Computed values

Vanadium at the Si position complexed with the H interstitial in 4H-carborundum (4H polytype, charge -1, spin 1/2, on the hexagonal site of Si, about Cs symmetry, nucleus: Si with 4 C at 1.85 to 1.89 Å, 3.09 Å from the atom with the most spin, mean of 2 alike) was studied in r²SCAN on HSE06 geometries (remark: the isotropic part lacks core polarization), where its isotropic ²⁹Si hyperfine coupling a equals -19.3 MHz and its axial ²⁹Si hyperfine coupling b (A∥ = a + 2b) equals -1.16 MHz.
Within r²SCAN on HSE06 geometries, a S substitutional complexed with the F interstitial in diamond cubic elemental silicon (space group Fd3̄m) (charge 0, spin 1/2, about Cs symmetry, nucleus: Si with 1 F at 1.62 Å and 3 Si at 2.32 to 2.33 Å, 4.42 Å from the atom with the most spin) (remark: probably depends on the cell's size; sensitive to the k-mesh; the isotropic part lacks core polarization) is found to have an isotropic ²⁹Si hyperfine coupling a of -20.5 MHz and an axial ²⁹Si hyperfine coupling b (A∥ = a + 2b) of -1.83 MHz.
Within HSE06, Mg at the Si position complexed with the Li interstitial in α-quartz silicon dioxide (charge +1, spin 1, about C2 symmetry, nucleus: Si with 4 O at 1.59 to 1.68 Å, 1.68 Å from the atom with the most spin, mean of 2 alike) (remark: the ground state is unsure; the isotropic part lacks core polarization) is found to have an isotropic ²⁹Si hyperfine coupling a of 16.7 MHz and an axial ²⁹Si hyperfine coupling b (A∥ = a + 2b) of -0.46 MHz.